DFT results

Ca2Au2AsP (Cm) / RPA@r2SCAN / alloy formation enthalpy from the P-6m2 parent compounds CaAuAs and CaAuP: 4.986 meV/atom